DFT results

With rev-vdW-DF2, we obtain for Mg in place of one N atom in the top plane of the N-terminated ε-TaN(10-11) surface (Mg relaxes off the site) (remark: this method missed its lab check on pure metals) a substitution energy (Mg taken from solid Mg, N returned to gaseous NH3 minus 3/2 H2) of 1.80 eV.
With rev-vdW-DF2, we obtain for substitutional As at the Ti site 5.1 Å below the Si/Ti-terminated Ti5Si3(0001) surface (As moves off-site on relaxation) (remark: this method missed its lab check on pure metals) a substitution energy (As taken from gaseous AsH3 minus 3/2 H2, Ti returned to solid Ti) of 0.90 eV.